At the HISS level, a (010)-oriented surface of gadolinium monosilicide (Pnma, no. 62) (d_slab = 7.7 Å) shows an E_vac − E_F of 3.25 eV. According to r2SCAN, a (110)-oriented surface of Pt3Ag5 (P4/mmm, no. 123) (d_slab = 7.9 Å) has an E_vac − E_F of 4.60 eV. According to SOGGA, a (110)-oriented surface of Ti2TaNi (P4/mmm, no. 123) (d_slab = 6.3 Å) has an E_vac − E_F of 4.33 eV. At the r2SCAN level, a (100) surface slab of WRh2Co (~8 Å slab cut parallel to {0001} of the hexagonal parent structure, with Ir occupying the outermost Co sites) (remark: doubtful) shows an E_vac − E_F of 5.34 eV. At the r2SCAN level, a (110)-oriented surface of BaCd (Pm-3m, no. 221) (d_slab = 14.7 Å) shows an E_vac − E_F of 2.52 eV. At the AM05 level, a (100)-oriented surface of B19 TiAu (d_slab = 4.6 Å) shows an E_vac − E_F of 3.87 eV. According to r2SCAN, a (110)-oriented surface of MnFeNi2 (Pmmm, no. 47) (d_slab = 8.1 Å) (remark: not the ground state) has an E_vac − E_F of 4.72 eV. According to PBEsol, a (111) surface slab of WMo (around 7 Å in thickness) has an E_vac − E_F of 4.33 eV.